Calculations on the reaction of H3PO4 with Si(OH)3–OSiH3 (model compound for SiO2) that cleaves the Si–O linkage in aqueous solution (3 additional explicit H₂O, etchant at 1 mol L⁻¹, associative reaction path) with r2SCAN-D4/SMD//B3LYP-D4 (remark: this method missed its lab check; in ωB97M-V/SMD it lies below a neighboring minimum, so is no barrier from that side) yield a Gibbs energy of the second transition state relative to the separated reactants (H transfer, 25 °C) of 56.1 kJ/mol and a Gibbs energy of the third transition state relative to the separated reactants (Si-O breaks, 25 °C) of 65.3 kJ/mol.

With RPBE on rescaled r2SCAN geometries, we obtain for a suspended 0.81 nm diameter [111]-oriented nanowire of rhodium aluminide in Pm-3m (20 atoms per unit cell, composition Al10Rh10) (remark: this method missed its lab check on elements' work functions) a work function of 4.30 eV.